Computed values

Calculations on La3CuSnSe7 (No. 173) with LDA yield a volume per atom of 25 Å³/atom.